DFT results

PET-OMAD-S (machine-learned potential) gives rhombohedral Li2VNbO6 [R-3] an atomic volume of 9.8 A^3/atom.